First-principles data

Calculations on In6TeSeF14 [Cm] with rev-vdW-DF2 yield a mean electron mass of 0.51 m_e.
With r²SCAN, we obtain for rhombohedral CaLi4Sb2 [R-3m] a mean electron mass of 0.38 m_e.
With WC, we obtain for rhombohedral AlIn2ScN4 [R3m] a mean electron mass of 0.37 m_e.
Calculations on monoclinic Bi2Ru6Ti4SbAs [Cm] with r²SCAN (remark: doubtful) yield a mean electron mass of 0.73 m_e.
Calculations on CaLaGaS4 [P21/m] with r²SCAN yield a mean electron mass of 0.56 m_e.
With HSEsol, we obtain for monoclinic LiKRbAs [P2_1/m] a mean electron mass of 0.18 m_e.
With mTASK, we obtain for trigonal BiSnSe [P3m1] a mean electron mass of 0.15 m_e.
With r²SCAN, we obtain for rhombohedral NiPtHf2Si2 [R3m] (remark: doubtful) a mean electron mass of 1.11 m_e.
Calculations on a free-standing 2D crystal of rhombohedral MgCaSbI [R-3m] (2 layers thick) with r2SCAN+D3(BJ)-ATM+SOC yield a mean electron mass of 0.27 m_e.
With r²SCAN, we obtain for monoclinic Tl2LaAcTeSe3 [Pm] (remark: doubtful) a mean electron mass of 0.97 m_e.
Calculations on monoclinic ZrGe3O8 [P2] with HSE yield a mean electron mass of 0.38 m_e.
With GGA-PBEsol, we obtain for rhombohedral Cd2CaTeO6 [R3] a mean electron mass of 0.28 m_e.